DFT results

According to r2SCAN, Ta₃ZrW₂ [#123] (on the lattice of Ta3NbW2) has a density of states within about 0.2 eV of the Fermi level of 0.905 states/eV per atom.
According to HISS, TiCo₃Ga₄ [#123] has a density of states within about 0.2 eV of the Fermi level of 0.191 states/eV per atom.
According to LDA, Ag₃CeBi₂ [#164] has a density of states within about 0.2 eV of the Fermi level of 2.022 states/eV per atom, a spin polarisation near the Fermi level of 90.48 % and a largest spin moment on one atom of 0.850 μB.
According to LDA, BaPdLi₂ [#166] (on the lattice of BaPdAg2) has a density of states within about 0.2 eV of the Fermi level of 0.648 states/eV per atom and a mean Fermi velocity of 3.233 10⁵ m/s.
At the r²SCAN+rVV10 level, LaRuSi3 [I4mm] shows a density of states within about 0.2 eV of the Fermi level of 0.354 states/eV per atom.
At the MS1 level, ScTiN [#187] shows a density of states within about 0.2 eV of the Fermi level of 0.403 states/eV per atom.
At the PBEsol level, LaZnAsN [#160] shows a density of states within about 0.2 eV of the Fermi level of 0.844 states/eV per atom, a mean Fermi velocity of 2.615 10⁵ m/s, a shear modulus (Hill average) of 22.63 GPa, a Young's modulus (Hill average) of 61.99 GPa, an elastic constant C11 of 117.0 GPa and an elastic constant C12 of 90.55 GPa.
At the WC level, MnMo₄ [#166] (remark: not the ground state) shows a density of states within about 0.2 eV of the Fermi level of 1.060 states/eV per atom, a spin polarisation near the Fermi level of 43.57 % and a largest spin moment on one atom of 2.266 μB.
At the r²SCAN+D3(BJ) level, Hf₂ZrSe₂Te₄ [#156] (-0.8% uniaxial strain along [11-20]) shows a density of states within about 0.2 eV of the Fermi level of 0.157 states/eV per atom, an energy relative to the unstrained cell of 0.553 meV/atom and a uniaxial stress, positive in tension of -0.685 GPa.
According to PBEsol, HfAuAg [#107] has a density of states within about 0.2 eV of the Fermi level of 0.508 states/eV per atom, a mean Fermi velocity of 2.360 10⁵ m/s, an elastic constant C11 of 164.4 GPa, an elastic constant C12 of 173.0 GPa, an elastic constant C13 of 119.2 GPa and an elastic constant C33 of 265.1 GPa.
According to LDA, Nb₅Ag [#65] has a density of states within about 0.2 eV of the Fermi level of 0.986 states/eV per atom.
At the r2SCAN level, SnGe5C2 [R3m] shows a density of states within about 0.2 eV of the Fermi level of 0.066 states/eV per atom.